First-principles data

r2SCAN-D4//ωB97X-D3(BJ) run on gas-phase ion-pair formation e⁻ + GeHMeCl2 → GeHMeCl⁺ + Cl⁻ + e⁻ (remark: not checked against measurements) finished: thermochemical threshold energy at 0 K = 8.06 eV